Computed values

[PBEsol+D3] SrLaAgSTe2 (Cmcm): average electron effective mass = 0.64 m₀
[r2SCAN meta-GGA] SrNi2In2 (#12), (110) slab, 11.4 Å slab: surface formation energy = 1.0 J m⁻²
[HISS] CaScAu4, film, in (110) orientation,, ca. 10 Å thick, outermost gold exchanged for copper: calculated energy gap = 0.0 eV
[SevenNet-0 (machine-learned potential)] MgPt2Zn2Ga2 (#166): elastic modulus C44 = 6.07 GPa, ν (Hill average) = 0.452, longitudinal acoustic velocity (polycrystalline average) = 3.158 km/s, aggregate shear-wave velocity V_S = 0.931 km/s, elastic-constant Debye temperature T_D = 124.5 K
[optB88-vdW] Ag2Al7 (P-31m), (11-20) surface, 5.1 Å film (remark: doubtful): electronic density of states near the Fermi level (within about 0.2 eV) = 0.301 states/eV per atom
[AM05+U] FrCuCl3 (#15): largest atomic spin magnetic moment = 0.561 Bohr magnetons
[r2SCAN+rVV10+SOC] TiRuFeGe (#216): calculated largest gap near E_F = 0.403 eV, calculated highest occupied to lowest unoccupied eigenvalue gap = 0.403 eV
[EAM (force field)] Fe4Pt2Pd3 (C2/m): Hill shear modulus = 58.04 GPa, isotropic Young's modulus in the Voigt–Reuss–Hill (VRH) scheme = 158.6 GPa, ν (Hill average) = 0.366, longitudinal acoustic velocity (polycrystalline average) = 4.589 km/s, aggregate shear-wave velocity V_S = 2.108 km/s, elastic-constant Debye temperature T_D = 299.4 K
[r2SCAN meta-GGA] ZrPdNiSn (#216), (110) slab, 6.8 Å slab: mean NN distance = 2.696 Å, slab thickness between the outermost nuclei = 4.671 Å, minimum interatomic distance = 2.600 Å
[DFT (PBEsol)] YZr2Ga (#63), (110) slab, 12.5 Å slab: electronic density of states near the Fermi level (within about 0.2 eV) = 1.178 states/eV per atom
[PET-OMat-S (machine-learned potential)] Ag7Al (#123), zinc on the aluminum site (Zn(Al)), 1 out of 4: ΔE_sub = 0.1 eV
[rev-vdW-DF2] Y2GeCl2, sulfur on the chlorine site (S(Cl)) in a sheet, 1 out of 14 (remark: doubtful): workfunction = 4.7 eV
[BEEF-vdW] CuAu-type copper indium disulfide, iron on the indium site (Fe(In)), 1 out of 8 (remark: doubtful: it includes the strain energy of another functional's geometry): ΔE_sub = 0.7 eV
[DFT (PBEsol)] ordered SrSe0.8Te0.2 (#87), (100) slab, 5.0 Å slab: surface formation energy = 0.5 J m⁻²
[rVV10] ordered Hf0.6Ti0.4Se2 (#164): electronic density of states near the Fermi level (within about 0.4 eV) = 0.280 states/eV per atom
[r2SCAN meta-GGA] L10 NiPt (P4/mmm), As substituting for Pt, 1 in 16: electronic density of states near the Fermi level (within about 0.4 eV) = 0.927 states/eV per atom, spin polarization near the Fermi level = -58.28 %, net spin magnetization integrated over the cell = 19.52 Bohr magnetons, largest atomic spin magnetic moment = 0.987 Bohr magnetons
[r2SCANh] ordered Si0.5Ge0.5 (#115), neutral germanium-site vacancy (V(Ge)) (next to 2 Ge and 2 Si), cell size N_atoms = 64 (remark: doubtful): net spin magnetization integrated over the cell = 2 Bohr magnetons
[PET-OMat-S (machine-learned potential)] Co2AlSi (#123): lowest optical phonon frequency at Γ (imaginary shown as negative) = 153.7 cm^-1
[r2SCAN meta-GGA] HfTi2VO8 (Cm), S substituting for O (site 2 of 8), 1 in 32: unit-cell edge length a = 12.39 Å, lattice parameter b = 3.892 Å, lattice parameter c = 6.554 Å, average distance from the dopant site to its 3 nearest neighbors = 2.381 Å, volumetric strain based on volume per atom = 1.809 %
[DFT (PBEsol)] D019 MoCo3 (#194), iron on the molybdenum site (Fe(Mo)), 1 out of 6: electronic density of states near the Fermi level (within about 0.4 eV) = 1.039 states/eV per atom, spin polarization near the Fermi level = 6.75 %, net spin magnetization integrated over the cell = 10.27 Bohr magnetons, largest atomic spin magnetic moment = 2.591 Bohr magnetons
[DFT (PBEsol)] Cu2HfSe2Te (C2/m), (110) surface, 3.8 Å film: calculated lowest direct bandgap = 0.991 eV
[HSE03] Ta3TiC3Si (#8): electronic density of states near the Fermi level (within about 0.2 eV) = 0.292 states/eV per atom
[r2SCAN meta-GGA] Mg14GaSn (#38), neutral hydrogen interstitial defect (H(i)), cell size N_atoms = 32: greatest distance moved by any host atom = 0.200 Å
[HSE06 hybrid DFT] Hf4O (R-3), neutral N interstitial, 30-atom cell, O-rich (remark: doubtful: it includes the strain energy of another functional's geometry): ΔE_f = -4.0 eV
[r2SCAN meta-GGA] TiMo2Al2 (#127), neutral boron interstitial defect (B(i)), cell size N_atoms = 30: greatest distance moved by any host atom = 0.424 Å
[HSE06 hybrid DFT] Sc3Pt2Sn3 (#189), (10-10) slab, 6.4 Å slab (remark: doubtful: it includes the strain energy of another functional's geometry): surface formation energy = 1.5 J m⁻²
[DFT (PBEsol)] Ca5CoO6 (#12), neutral calcium-site vacancy (V(Ca)) (site 1 of 3), cell size N_atoms = 36: net spin magnetization integrated over the cell = 11 Bohr magnetons, largest atomic spin magnetic moment = 2.727 Bohr magnetons
[TASK] InGa6P2As5 (#44): calculated largest gap near E_F = 1.596 eV, calculated highest occupied to lowest unoccupied eigenvalue gap = 1.596 eV
[HSE03] NiCu2Al3 (#123): calculated energy gap = 0.0 eV
[SCAN] Al5PSb3As (Cm) (remark: doubtful: it includes the strain energy of another functional's geometry): alloy formation enthalpy from the Imm2 parent compounds Al5PAs4 and Al5PSb4 = 13.29 meV/atom
[HSE12] BaGeO3 (P212121): calculated energy gap = 6.0 eV
[r2SCAN meta-GGA] NbWMo2 (#71), (100) slab, 6.3 Å slab: surface formation energy = 3.6 J m⁻²